Calculated properties

Crystal  Theory  Remark  Enthalpy change from reactants to products at 298 K [kJ/mol]
gas-phase ligand-exchange reaction PtHCl(CO)₂ + BH₃ → PtH₂(CO)₂ + BH₂Cl  CCSD(T)//ωB97X-D3(BJ)  not checked against measurements  -52.7
Ta(CH₃)₃Cl₂ + CH₃CH₂OH → Ta(CH₃CH₂O)(CH₃)₂Cl₂ + CH₄ (gas-phase protonolysis)  r2SCAN-D4//ωB97X-D3(BJ)  the same calculation in ωB97M-V missed its lab check on transition metals' reaction enthalpies  -183.2